| Formula | Space group | System | Method | Remark | Result |
|---|---|---|---|---|---|
| activated complex for fluorine diffusion into the (010) face of NiSi terminated by nickel and silicon | - | axes b < a < c, the most weakly bound atom of an adsorbed layer of 5.2 F atoms/nm² (3 per cell), with the others left on the surface, between its most stable site up to 2.15 Å deep and that 2.15 to 4.3 Å deep | rev-vdW-DF2 | a whole plane shifted sideways, so it may depend on the slab's size | F vibrational frequency (lower of two transverse modes, frozen lattice) 214 cm-1; F vibrational frequency (higher of two transverse modes, frozen lattice) 499 cm-1 |
| thermal ALD of Rh on Rh(211) from Rh(EtCp)(chd), then H2 | - | doses: 10 Pa for 2 s then 100 Pa for 10 s, with 5 s purges, chd: 1,3-cyclohexadiene | a mean-field microkinetic model on optB88-vdW//rev-vdW-DF2 (worse than guessing on published processes) | this model missed its lab check; every site acts as a step edge in the model; the precursor already loosens a ligand as it lands; the model has no sink for the precursor's carbon, so any that stays limits growth; self-limited growth | net growth per cycle (GPC) of Rh at 400 °C 3.5 atoms/nm² |
| adsorbate-free cubic-phase TaN(100) with structural distortion | - | surface Ta atom (bonded to 5 N, and to Cl of the adsorbate; 0.5 Å below the adsorbate-free surface's top heavy atom; one of 2 alike) beside reacted SOCl2 (split into OS (on Ta) and 2 × Cl (on Ta)), coverage 0.65 per nm² | r²SCAN ΔSCF on r²SCAN+rVV10 geometries | its lab check passed, but had no case like this; the thin slab distorts; the surface is metastable, as it has a lower form; the slab is probably too thin, so it may be 0.4 eV off; its calibration, in a metal, may not carry over; other products may be lower | Ta 4f7/2 core-level binding energy relative to E_F (calibrated against one experimental peak) 24.12 eV |
| monoclinic HfO2 | - | indium–aluminum defect pair (In_Hf–Al_Hf), charge -2 | r2SCAN | - | atoms-in-molecules (AIM) charge of one oxygen atom 0.8 Å from the defect's center -1.41 e; atoms-in-molecules (AIM) charge of one oxygen atom 2.2 Å from the defect's center -1.38 e; atoms-in-molecules (AIM) charge of one oxygen atom 2.3 Å from the defect's center -1.40 e; atoms-in-molecules (AIM) charge of one oxygen atom 2.4 Å from the defect's center -1.33 e; atoms-in-molecules (AIM) charge of one hafnium atom 2.8 Å from the defect's center 2.63 e; atoms-in-molecules (AIM) charge of one hafnium atom 3.0 Å from the defect's center 2.64 e |
| saddle point for B diffusing into ferromagnetic Ni(100) | - | 1.8 B atoms/nm², between its most stable site on the surface and that up to 2.15 Å deep | rev-vdW-DF2 | - | largest host-lattice atomic displacement u_max 1.03 angstrom; E_strain(host) 1.17 eV |
| the gas-phase dissociative ionization e⁻ + SbH2(OSiMe3) → SbH2⁺ + OSiMe3 + 2 e⁻ | - | - | B2GP-PLYP-D3(BJ)//ωB97X-D3(BJ) | not checked against measurements | minimum energy thermochemically required for the reaction at 0 K 12.11 eV |
| TaI5(ads) → TaI4(ads) + I(ads) on Al-terminated Al3Ta(110) at an I precoverage of 5.7 nm⁻² | - | 1.4 nm² cell | rev-vdW-DF2 | this method missed its lab check on clean surfaces' barriers; the layer rearranges into a higher form than its reference, and a lower one may exist; any barrier to entering the layer is left out; no saddle was found on the path | barrier along the proposed path, relative to the gas-phase reactant -0.11 eV |
| second transition state in the aqueous oxidation of the Si-Si bond of Si(NH2)3-SiH3 (a cluster model of silicon-rich nitride) by HO2⁻ | - | 3 further explicit waters, etchant at 1 mol/L, multistep oxidation; at this point: Si-O forms, Si-Si breaks and O-O breaks | ωB97M-V/SMD//B3LYP-D4 | - | Wiberg bond order between the central Si and the leaving Si 0.60; IAO charge on the central Si atom 1.49 e; IAO-derived partial atomic charge on the Si being displaced 0.17 e |
| (0001)-oriented β-Si3N4 with 6.0 NH2 and 6.0 NH surface species per nm² | - | band of the antisymmetric Si-N stretch of N bonded to Hf and two Si (one mode per cell) at the reacting site before the step N-HfCl3* + N2H4 → N-HfCl2(NHNH2)* + HCl (earlier: HfCl4 binds at N-H and loses Cl as HCl), 1.5 nm² cell | r²SCAN+rVV10 | not checked against measurements | infrared intensity I_⊥ (per cell, field perpendicular to the surface plane) 61 km/mol |
| HfZrO4 | Pc | nitrogen–gallium defect pair (N_O–Ga_Hf), an ordered alloy, in its lowest form at each charge | DD-r²SCAN | not checked against measurements | trace of the relaxation volume tensor for q = +1, E_F at the VBM 3.1 Å3; relaxation volume for q = +1, E_F at the CBM 5.3 Å3 |
| hydroxylated (-111) surface of monoclinic ZrO2 with 4.5 bridging OH groups per nm² | - | surface Zr atom (bonded to 7 O, and to O of the adsorbate; 1.2 Å below the adsorbate-free surface's top heavy atom) beside intact adsorbed dicobalt hexacarbonyl tert-butylacetylene, coverage 0.75 per nm² | r²SCAN ΔSCF on r²SCAN+rVV10 geometries | its lab check passed, but had no case like this; its calibration, in a metal, may not carry over; at best metastable, as a reacted form is lower; less sure, as electrons probably drifted into a level that the hole pulls down; less sure for a transition metal in a compound | Zr 3d5/2 core-level binding energy (CLBE, from the surface's pre-adsorption vacuum level, aligned to one measured peak) 186.61 eV |
| hexagonal GaN | - | tin–manganese defect pair (Sn_Ga–Mn_Ga), net spin 4 μB at charge +1 and 5 μB at charge 0 | HISS | such values missed their lab check | Franck–Condon relaxation energy in charge state +1 after a vertical transition from charge state 0 0.71 eV; mean number of phonons emitted (Huang–Rhys factor) on relaxing in charge state +1 from the charge 0 geometry 12; effective harmonic phonon energy of the q = +1 potential energy curve in the +1/0 configuration coordinate diagram 54 meV; Franck–Condon relaxation energy in charge state 0 after a vertical transition from charge state +1 0.82 eV; mean number of phonons emitted (Huang–Rhys factor) on relaxing in charge state 0 from the charge +1 geometry 14; effective harmonic phonon energy of the q = 0 potential energy curve in the +1/0 configuration coordinate diagram 53 meV |